Computed values

| compound | symmetry | case | functional | remark | result |
|---|---|---|---|---|---|
| α-cristobalite SiO2(101) with a single-silanol density of 4.9 nm⁻² | - | band of the symmetric Si-C stretch of CH3 bonded to Si (one mode per cell) at the reacting site after the step O-H* + SiMe3(NEt2) → O-SiMe2(NEt2)* + CH4, 1.6 nm² cell | rev-vdW-DF2 | not checked against measurements; the product may have lower forms; less sure, as it couples to atoms that were held | IR band intensity per simulation cell (electric field along the surface normal) 0.6 km/mol |
| Si2N2O | Cmc2_1 | N antisite on the O site, net spin 1 μB at charge 0 and 0 μB at charge -1 | HISS | such values missed their lab check | emission linewidth at 0 K for electron capture by the 0 charge state 0.70 eV; photoluminescence linewidth at 0 K for recombination of a valence-band hole with the defect in charge state -1 0.68 eV |
| MgZnO2 (Pmc21) with 12.5% of the Zn sites occupied by Nb (2.6×10²¹ cm⁻³) | - | ordered alloy, periodic array of neutral dopants, at the undoped r2SCAN lattice, site symmetry m, no spin-orbit coupling | r2SCAN | not checked against measurements; the host is distorted throughout the cell; another form is close in energy, and other methods may prefer it; one dopant per cell can't show mixed charge states | number of delocalized host-band carriers per dopant atom 0.00 |
| amorphous Si3N4 with NH2 and NH surface densities of 4.3 and 4.3 nm⁻² | - | etch step (*N)3SiF + HF(g) + HF(g) → (*N)2SiF2 + *NH + HF(g) (HF breaking the Si-N back bond, with a second HF as the proton's relay), at the Si that starts bonded to F at 1.61, N at 1.74, N at 1.74 and N at 1.75 Å, whose 1.74 Å bond breaks, 1.16 nm² cell | r²SCAN+rVV10 | not checked against measurements; a proton is already shared or passed in the adsorbed state; one patch of a glass that a learned potential made; one site of one small amorphous model; the surface is metastable, as it has a lower form | coadsorption energy E_coads of both reactant molecules (negative = bound) -1.83 eV |
| Ge(111) with one H on each top Ge atom | - | etch step (*Ge)2GeI2 + I2(g) → (*Ge)GeI3 + *GeI (I2 breaking the Ge-Ge back bond; once the site has reacted with 1 HI), 1.25 nm² cell | HSE06-D3(BJ)//r²SCAN+rVV10 | not checked against measurements | reactant adsorption energy before reaction (negative means binding) -0.78 eV |
| a shorted capacitor of wurtzite AlN (0001) between Ti-ended TiN(111) electrodes | - | 8 cation planes thick, rock-salt TiN strained to fit the film, abrupt single-domain model, with 1/3 N removed for each outermost cation at its top interface, polarized away from the top interface | PBEsol on r²SCAN+rVV10 geometries | not checked against measurements; sensitive to spin in the reference capacitor | top-interface n-type SBH change from its stoichiometric value -0.96 eV |
| C-type Y2O3 | - | substitutional Hf on the Y site next to substitutional Al on the Y site, in its lowest form at each charge | r2SCAN | not checked against measurements | charge-state transition level (0/+) referenced to the VBM 4.24 eV; rate of change with pressure of E_T − E_V for the (+1/0) level 16 meV/GPa; pressure coefficient of E_C − ε(+1/0) 11 meV/GPa |
| Bi_W in a-W4N | - | mean over sites | PBEsol on r²SCAN geometries | not checked against measurements; a learned potential made the glass; only 2 sites gave a value; sites were chosen for an easy hop of the host's atom | impurity–vacancy binding energy with a neighboring V_W (positive values mean attraction) 1.43 eV |